DFT results

Compound  Symmetry  Case  Functional  Remark  Result
Co4MnGd  No. 216  -  LDA+U  not the ground state  cell volume per atom 12.7 Å³/atom
ZnCd3Se3Te  No. 6  -  DFT (r2SCAN)  -  length of lattice vector a 7.078 Å; unit-cell edge length b 4.337 Å; cell parameter along the c axis 7.493 Å; ρ_calc 5.539 g cm⁻³; mean nearest-neighbour distance 2.580 Å; conventional-cell β 90.32 °
NaHTe  No. 5  -  PET-OMAD-S (machine-learned potential)  -  lowest Γ-point phonon frequency excluding acoustic modes (imaginary reported as negative) 32.14 1/cm
ZnSiSe3  R-3  -  DD-RSH-CAM  -  calculated E_g (direct) 1.983 eV
Sn3Ge3N8  No. 166  -  DFT-PBEsol  doubtful: two programs disagree under PBEsol  formation energy 0.03 eV per atom
HgNa2SiS4  No. 121  -3% [110] uniaxial strain  PET-OMAD-S (machine-learned potential)  -  cell volume per atom 23.6 Å³/atom
Sn2HgMgP4  No. 82  -0.8% [001] uniaxial strain  DFT-PBEsol  -  lowest Γ-point phonon frequency excluding acoustic modes (imaginary reported as negative) 49.86 1/cm
ErSF  P4/nmm  -  HSE12s  not the ground state  calculated VBM–CBM gap 0.00 eV
PdFeSc2  No. 123  -  DFT-PBEsol  -  density of states within about 0.4 eV of the Fermi energy 0.496 states/eV per atom; maximum zone-centre vibrational frequency of the computational cell 327.0 1/cm
L11 CuPt  No. 166  -  MS2  -  cell volume per atom 13.3 Å³/atom
TaZn5  P-62m  -  DFT (r2SCAN)  -  cell volume per atom 14.6 Å³/atom
Al2Be2Si2P5N  No. 1  -3.6% [100] uniaxial strain  DFT-PBEsol  without LO-TO splitting  highest-frequency Γ mode without LO–TO splitting 701 1/cm